Simulation summary

Compound & Symmetry & System & Functional & Remark & Result \\
\hline
clean InN(0001)-(2×2) with In adatoms & - & reaction H2(g) → H* + H* (dissociative adsorption; H goes to the In adatom and H to the In rest atom) at an adatom and the nearest rest atom (bare In and bare In), 1.30 nm² slab cell & r2SCAN+rVV10 & - & ZPE correction to the activation barrier, relative to the adsorbed state -0.08 eV; zero-point correction to ETS, with the separated reactants as the zero of energy -0.01 eV; zero-point correction to E_ads before reaction 0.07 eV \\
a-InGaZnO4 at a low density of 4.75 g/cm³ & - & O atom (bonded to 1 In, 1 Ga and 1 Zn; to 1 In, 1 Ga and 2 Zn without the defect; 2.56 Å from the defect) at an O vacancy (charge 0; the missing O was bonded to 1 In, 1 Ga and 1 Zn; nearest metals In at 1.6 Å, Ga at 1.7 Å, Zn at 1.8 Å, In at 3.7 Å and Zn at 4.0 Å) & LAK on r2SCAN geometries & such values missed their lab check; a learned potential made the glass; the sign means little, as η is near 1 & ¹⁷O quadrupolar coupling constant C_Q -4.39 MHz \\
a-In–Ga–Zn–O with cation ratio In:Ga:Zn = 2:2:1 & - & O atom (bonded to 3 Ga at 1.81 to 1.90 Å), melt-quench model no. 2, without defects & LAK on r2SCAN geometries & such values missed their lab check; a learned potential made the glass & ¹⁷O quadrupolar coupling constant C_Q 5.52 MHz \\
CF adsorbed on H-terminated Si(100)-(2×1) with one H per dimer atom & - & coverage 0.85 per nm², reacted: its C on 2 Si, inserted into a surface bond, and in the surface 1 Si-Si bond opened & r2SCAN+rVV10 & - & closest bonding distance of adsorbate C to surface Si 1.87 Å \\
the reaction C2H2* → CHC* + H* on Rh(111) & - & - & optB88-vdW//rev-vdW-DF2 & the same calculation in rev-vdW-DF2 missed its lab check & activation energy from the adsorbed reactant 1.09 eV; ETS − E(gas-phase reactant) -1.62 eV \\
the gas-phase dissociative electron attachment e⁻ + BH2(OtBu) → BH2⁻ + OtBu & - & - & ωB97M-V//ωB97X-D3(BJ) & not checked against measurements; a ground state's spin is unsure & thermochemical threshold Eth(0 K) 5.79 eV \\
Ga solute at the Σ5(310)[001] STGB in fcc Cu & - & solute coverage of one atom per 0.81 nm² & RPBE & only its sign in r2SCAN was checked against measurements & change in Griffith work of interfacial separation per solute atom (Rice-Wang, negative if embrittling), solute kept at the site where cleavage finds it -0.18 eV \\
substitutional zirconium on the nitrogen sublattice of an unsupported β-ZrNCl monolayer & - & - & HSE06 & a further charge may be stable & stable charge state, max. 2 e; q_min (stable charge states) 0.00 e \\
amorphous SiOCN (hydrogen content 11 at.%, cell composition Si40O40N18C10H14) & - & reaction Si-O + H2O → Si-OH + H-O of one molecule with one Si-O bond, attack on Si bonded to 3 O and 1 N, cleaving one typical 1.62 Å bond to O that bridges 2 Si at 120° & r2SCAN+rVV10 & this method missed its lab check on reaction energies; the glass is a bond-switching model; the attacked bond doesn't fully break & energy of the product minus that of the free molecule plus the empty glass 0.93 eV \\
SiHN(CH3)2 adsorbed on Si/Ti-terminated C54-TiSi2(131) (axes a < b < c) & - & - & r2SCAN+rVV10//rev-vdW-DF2 & the same calculation in rev-vdW-DF2 missed its lab check & formation energy referenced to gas-phase CH4, NH3, SiH4 and H2 -0.34 eV \\
gas-phase EI fragmentation pathway Ni(CO)3 + e⁻ → [Ni(CO)2]⁺ + CO + 2e⁻ & - & - & PBE0-D3(BJ)//ωB97X-D3(BJ) & not checked against measurements; the double hybrid and the other functionals disagree & thermochemical threshold Eth(0 K) 8.96 eV \\
sublimation 1/2 Ga2(C7H8NO)2(Me)4(s) → GaC9H14NO(g) (C7H8NO has SMILES CC([O-])c1ccccn1) & - & molecular crystal, SG P2/c, 2 f.u./primitive cell & PBE0-D4//rev-vdW-DF2 & the same calculation in rev-vdW-DF2 missed its lab check on differences between like compounds & magnitude of the static lattice energy (vibrations neglected) 119.8 kJ mol⁻¹; ΔH_subl at 298 K (est., static energy less 2RT) 114.9 kJ mol⁻¹ \\
4H-SiC & No. 186 & Cr(Si), 4H polytype, charge +1, spin 1/2, on the hexagonal site of Si, about C1 symmetry, nucleus: Si with 4 C at 1.88 to 1.90 Å, 3.1 Å from the atom with the most spin, mean of 2 alike & PBEsol on HSE06 geometries & the isotropic part lacks core polarization & isotropic hyperfine constant a(²⁹Si) -35.2 MHz; anisotropic ²⁹Si hyperfine constant b (A∥ = a + 2b) -2.68 MHz \\
a Si dangling bond (backed by three C) near the interface of nitrided SiO2 on the polar faces of 4H-SiC & - & 0.7 Å into the 4H-SiC from interface 1, the Si face, (0001), of 4H-SiC against nitrided SiO2, total charge 0, reaction: Si• + H2O → Si-OH + H & HISS & one path at one site in one model; the bonds that change differ from those named; not checked against measurements & EIS − E(DB⁰) − E(H2O, gas) 0.01 eV; ETS relative to neutral DB + H2O(g) 1.09 eV; ΔEFS vs. DB⁰ + H2O(g) -0.02 eV \\
excess Al atom in non-crystalline W2C & - & initial guess: largest voids, structure relaxed, mean across sites & RPBE on r2SCAN geometries & not checked against measurements; a learned potential made the glass; the glass settled further at some sites & solution energy referenced to bulk Al 0.35 eV \\
hydroxylated h-La2O3(0001) with 10.0 OH nm⁻² & - & reaction O-H* + HfCl4 → O-HfCl3* + HCl, surface cell area 1.20 nm², p = 10 Pa & transition-state theory on r2SCAN+rVV10 & not checked against measurements; other bonds change too; the slab has a lower form; the surface has many forms, and lower ones may exist; with estimated vibrations & Ea for desorption of the gaseous product (Arrhenius, 250 °C) 0.52 eV; log10 of the frequency factor for desorption of the gaseous product in s⁻¹ at 250 °C 17.2; log10 of the desorption rate constant of the gaseous product in s⁻¹ at 250 °C 12.2 \\
freestanding (011)-oriented HfO2 thin film 8 cation layers thick, cut from the ferroelectric orthorhombic Pca2_1 phase & - & polar axis along c, 2 O per surface replaced by 2 F each, per 37 Å² cell & one-shot HSE06 on r2SCAN+rVV10 orbitals and geometries & not checked against measurements; the k-mesh can miss a band edge & electron affinity from the bulk CBM at the positive polar surface 3.28 eV; electron affinity (EA) based on the bulk conduction band edge, on the face with negative polarisation charge 5.23 eV \\
ordered Hf0.5Zr0.5O2 & No. 7 & W(Hf), total magnetic moment 0 μB for q = +2 and 1 μB for q = +1 & HISS & from an extrapolated curve; such barriers missed their lab check, and real ones can be far lower & classical thermal barrier for electron capture from the 1D configuration-coordinate model, starting charge state +2 1.11 eV \\
a-In–Ga–Zn–O with cation ratio In:Ga:Zn = 5:1:6 & - & O atom (bonded to 2 In and 1 Zn; 2.89 Å from the defect) at interstitial H (charge +1; as a hydroxyl; nearest metals Zn at 2.6 Å, In at 2.7 Å, In at 2.7 Å, In at 2.9 Å and Zn at 2.9 Å) & LAK on r2SCAN geometries & such values missed their lab check; a learned potential made the glass & ¹⁷O quadrupolar coupling constant C_Q 4.42 MHz \\
PtAl2 & No. 225 & (311)-oriented surface, outer planes as cut: Al/Al/Pt/Al at depths of 0.0/0.9/1.3/1.8 Å & rev-vdW-DF2 & not checked against measurements & surface energy γ (at mid-range chemical potentials) 1.56 J/m²; surface energy γ (Al-poor limit) 1.66 J/m²; surface energy γ (Al-rich limit) 1.46 J/m² \\
HfO2 in the tetragonal P42/nmc structure with Mg replacing 3.12% of the cations, charge-balanced by vacancies on 1.56% of the O sites & - & zero stress, one Hf31MgO63 special quasirandom structure (SQS) & PBEsol & the same calculation in r2SCAN+rVV10 missed its lab check; the tetragonal cell is distorted, and is tetragonal only on average; the cell is held, and may deform if free; linear only in small fields & mean static dielectric constant at fixed strain 68.4; smallest principal static relative permittivity, strain-clamped 19.9; intermediate principal value of the clamped static dielectric tensor 74.5; largest principal low-frequency dielectric constant, clamped (fixed strain) 110.6 \\
α-cristobalite SiO2(101) with 4.9 single silanols per nm² & - & etch step (*O)3Si(CH3) + HCl(g) → (*O)2SiCl(CH3) + *OH (HCl breaking the Si-O back bond), 1.63 nm² cell & transition-state theory on r2SCAN+rVV10 & this method missed its lab check on barriers & log10 of the forward rate per vacant site (s⁻¹) from the gas at a reactant partial pressure of 1 Torr and 25 °C -21.6; log10 of the forward rate per vacant site (s⁻¹) from the gas at a reactant partial pressure of 1 Torr and 250 °C -11.4; log10 of the forward rate per vacant site (s⁻¹) from the gas at a reactant partial pressure of 1 Torr and 600 °C -5.9; common logarithm of the rate coefficient in s⁻¹ for crossing the barrier from the adsorbed state at 25 °C -19.3; common logarithm of the rate coefficient in s⁻¹ for crossing the barrier from the adsorbed state at 250 °C -6.0; common logarithm of the rate coefficient in s⁻¹ for crossing the barrier from the adsorbed state at 600 °C 1.1 \\
pair of neutral Cd and I atoms in vacuum & - & classical trajectories on the repulsive branch of the lowest potential curve found, at the stated c.m. energy & scalar-relativistic CCSD(T) & not checked against measurements; less sure, as one determinant describes the pair poorly & momentum transfer cross-section σmt at a collision energy of 300 eV 3.63 Å² \\
β-Si3N4(0001) with 6.0 NH2 and 6.0 NH per nm² & - & reaction N-H* + SiMe3Cl → N-SiMe3* + HCl (first ligand exchange), 1.50 nm² cell & ωB97M-V//r2SCAN+rVV10 with a CCSD(T) cluster correction & r2SCAN+rVV10 missed its lab check on barriers & activation energy with respect to the adsorbed reactant 1.06 eV; ETS − E(separated reactants) 0.59 eV; reverse barrier from an intermediate 0.51 eV; Ea,overall incl. desorption (largest energy increase from any state to a later one) 1.06 eV \\